Simulation summary

r²SCAN gives WKCsO4 (Cmcm) an electronic permittivity of 2.52, a lowest optical vibration at Γ of 16 cm⁻¹ and a highest vibration at Γ, with the longitudinal shift of 941 cm⁻¹.
r²SCAN predicts that K2PdBr6 (I4/m) has an electronic permittivity of 5.50.